Computed values

When the (0001) surface of hexagonal-diamond Ge (P6<sub>3</sub>/mmc) (H-passivated thin film, t = 9.9 Å) is calculated with vdW-DF-cx, the electron affinity χ is 4.1 eV. When the (010) surface of AlNbO<sub>4</sub> (Pnc2) (9.2 Å slab) is calculated with r²SCAN, the electron affinity χ is 4.4 eV. When the (11-20) surface of In<sub>2</sub>GaAlN<sub>4</sub> (P3m1) (6.7 Å slab) is calculated with GGA-PBE, the electron affinity χ is 4.5 eV. When a 2D sheet of As<sub>2</sub>Te<sub>3</sub> (C2/m) (1L) is calculated with DFT-LDA, the electron affinity χ is 4.4 eV.